DFT results

With r2SCAN, we obtain for HfZrAuN [Cmcm, #63] a reflectance (λ = 450 nm) of 48 %, a reflectance (λ = 550 nm) of 56 %, a reflectance (λ = 633 nm) of 56 % and a reflectance (λ = 650 nm) of 57 %.

With r2SCAN, we obtain for LaCoIn2 [Cmcm] an unscreened free-carrier plasma energy ħω_p of 3.07 eV, a lowest unscreened intraband plasma energy over electric-field directions of 2.82 eV, a ħω of the lowest plasmon of 12.10 eV, a solar absorptance α_s (opaque) of 48 %, a T_lum (film thickness 10 nm) of 20 % and a hyperbolic spectral bandwidth Δ(ħω) of 0.05 eV.

Calculations on Ca2Ir4Ge3As [P-4m2] with r2SCAN yield a real part of the dielectric constant at a wavelength of 633 nm of -5.9 and a dielectric loss factor ε″ at 633 nm wavelength of 18.

With r2SCAN, we obtain for TiVMnFe [F-43m, #216] an imaginary part of the interband dielectric function at 0.5 eV of 63, an imaginary part of the interband dielectric function at 0.75 eV of 45, an imaginary part of the interband dielectric function at 1 eV of 31, an imaginary part of the interband dielectric function at 1.25 eV of 26, an imaginary part of the interband dielectric function at 1.5 eV of 23 and an imaginary part of the interband dielectric function at 2 eV of 20.